Calculated properties

Crystal & Space group & Case & Theory & Remark & Result & experiment \\
\hline
LuIn6GaN8 & P3m1 & - & PBEsol & without LO-TO splitting & highest zone-center phonon 645 cm⁻¹ & - \\
CuGaNi$_{2}$ & P4/mmm, no. 123 & - & r2SCAN & doubtful & mean Fermi velocity 3.854 10⁵ m/s & - \\
Ca$_{4}$F$_{4}$STe & C2/m, no. 12 & - & LDA (VWN) & - & computed band gap 2.00 eV & - \\
AlPS4 & I-4 & - & MACE-MPA-0 (machine-learned potential) & - & bulk modulus 24 GPa & - \\
ordered Sn$_{0.125}$Ge$_{0.75}$Si$_{0.125}$ & I-4, no. 82 & +3% biaxial strain in the (001) plane, other dimensions held & PBEsol & without LO-TO splitting & highest zone-center phonon 334 cm⁻¹ & - \\
Au2AgZn4 & R-3m & - & HSE06 & - & density of states within about 0.2 eV of the Fermi level 0.236 states/eV per atom & - \\
V6CN2 & P312 & on the lattice of Ta6CN2 & HSE12 & - & density of states within about 0.2 eV of the Fermi level 0.366 states/eV per atom & - \\
Al$_{2}$GeSe & I-42d, no. 122 & - & PBEsol & doubtful & mean electronic relative permittivity 11.03; long-wavelength refractive index (mean over directions) 3.321 & - \\
Ba$_{2}$LaO$_{6}$Zr & C2/m, no. 12 & - & TPSS & doubtful: it includes the strain energy of another functional's geometry & formation energy -3.01 eV per atom & - \\
C$_{5}$Zr$_{4}$ & I4/m, no. 87 & on the lattice of Ti4C5 & r2SCAN & - & mean distance to the nearest neighbour 2.115 Å; mean distance from the Zr site to its 6 nearest neighbours 2.152 Å & - \\
CdZr2N & R-3m & on the lattice of MgZr2N & HISS & - & computed band gap 0.00 eV & - \\
C$_{2}$InMgTi$_{4}$ & P-6m2, no. 187 & - & PBEsol & - & density of states within about 0.2 eV of the Fermi level 0.606 states/eV per atom; shear modulus (Hill average) 46.11 GPa; Young's modulus (Hill average) 122.3 GPa; elastic constant C11 267.3 GPa; elastic constant C12 75.35 GPa; elastic constant C13 42.01 GPa & - \\
ordered Sc$_{0.4}$In$_{0.2}$Ga$_{0.4}$N & C2/m, no. 12 & - & optB88-vdW & - & computed band gap 1.92 eV & - \\
cubic CeO$_{2}$ & - & +2.4% uniaxial strain along [110], other dimensions held & HSE06 & - & computed band gap 3.37 eV & unstrained CeO2 (Fm-3m): band gap 3.2 eV (approximate value) \\
BCaRh$_{2}$Zn$_{2}$ & P4/mmm, no. 123 & - & HISS & - & density of states within about 0.2 eV of the Fermi level 0.254 states/eV per atom; shear modulus (Hill average) 72.82 GPa; Young's modulus (Hill average) 182.3 GPa; elastic constant C11 309.9 GPa; elastic constant C12 72.49 GPa; elastic constant C13 47.86 GPa & - \\
C54 Al$_{2}$Ru & - & +1.5% uniaxial strain along [010] & mBEEF & - & volume 13.7 Å³ per atom & - \\